## Ti(HN(CH3)2)(NH2)/TiN(100) (N/Ti-terminated)
RPBE//rev-vdW-DF2 results
remark: the same calculation in rev-vdW-DF2 missed its lab check
formation energy taking Ti(s), CH4(g), NH3(g) and H2(g) as the reference states: 2.50 eV

## Al(N(CH3)2)Cp adsorbed on Al/Ir-terminated IrAl(110)
optB88-vdW//rev-vdW-DF2 results
remark: the same calculation in rev-vdW-DF2 missed its lab check
formation energy taking Al(s), CH4(g), NH3(g) and H2(g) as the reference states: 4.33 eV

## CH2CHCHC adsorbed on C49 TiSi2(021) with Si termination (a < c < b setting)
optB88-vdW//rev-vdW-DF2 results
remark: the same calculation in rev-vdW-DF2 missed its lab check
formation energy referenced to gas-phase CH4 and H2: 3.84 eV

## Ru(CH3C(O)CHC(CH2)O)(acac) adsorbed on Ru(10-15), acac: acetylacetonate
r²SCAN+rVV10//rev-vdW-DF2 results
remark: the same calculation in rev-vdW-DF2 missed its lab check
formation energy taking Ru(s), CH4(g), H2O(g) and H2(g) as the reference states: 7.49 eV

## CHCHCHC(CH)CHC adsorbed on Rh(111) precovered with 3.0 I per nm², 1.01 nm² cell
optB88-vdW//rev-vdW-DF2 results
remark: the same calculation in rev-vdW-DF2 missed its lab check on clean surfaces
formation energy referenced to gas-phase CH4 and H2: 7.59 eV
E_ads − E_ads(clean surface), positive if weaker: 0.71 eV

## CCNH2 adsorbate on the Ni/Si-terminated NiSi(111) facet
r²SCAN+rVV10//rev-vdW-DF2 results
remark: the same calculation in rev-vdW-DF2 missed its lab check
reaction energy to form it from the gases CH4, NH3 and H2: 2.99 eV

## Mo((CH3)3CN)2N adsorbed on Mo/N-terminated β-Mo2N(001)
r²SCAN+rVV10//rev-vdW-DF2 results
remark: the same calculation in rev-vdW-DF2 missed its lab check; the program warned about an electronic state
formation energy taking Mo(s), CH4(g), NH3(g) and H2(g) as the reference states: 3.96 eV

## interstitial O2 in an amorphous In–Ga–Zn oxide with atomic ratio In:Ga:Zn = 4:2:3, at a site beside a void where it rests at charge 0 as a triplet O2 molecule, with O bonded to In at 2.51 Å, In at 2.64 Å, and O bonded to no metal, Fermi level at the conduction band minimum, against O2 gas
DD-PBE0 results
remark: a learned potential made the glass; not checked against measurements, and a related check on crystals missed; without dispersion; one site in one model
energy of formation for charge state 0: 1.91 eV
energy of formation for charge state -1: 0.78 eV
energy of formation for charge state -2: 0.25 eV

## one N atom replacing one O atom in amorphous In-Zn oxide (In:Zn atomic ratio 1:1), mean over sites, Fermi level at the conduction band minimum, against ½N2 and ½O2
DD-PBE0 results
remark: a learned potential made the glass; not checked against measurements, and a related check on crystals missed; a single hole may be bound too weakly
energy of formation for charge state 0: 4.71 eV

## interstitial H in non-crystalline Ga-Zn oxide of metal ratio Ga:Zn = 1:1, mean over 18 sites with 2 Zn around the site, Fermi level at the conduction band minimum, against ½H2
HSE06 hybrid DFT results
remark: a learned potential made the glass; not checked against measurements
formation energy E_form at net charge -1, using only hydride-type structures at net charge -1: 0.50 eV

## SiH2 adsorbed on Ir(111)
rev-vdW-DF2 results
remark: this method missed its lab check
formation energy referenced to gas-phase SiH4 and H2: -1.70 eV

## interstitial O in amorphous InGaZnO4 (cooled at 3 K/ps), mean over sites, Fermi level at the conduction band minimum, against ½O2
HSE06 (relaxed in HSE06) results
remark: a learned potential made the glass; not checked against measurements, and a related check on crystals missed
energy of formation for charge state 0: 0.98 eV
energy of formation for charge state -1: 0.35 eV
energy of formation for charge state -2: -0.96 eV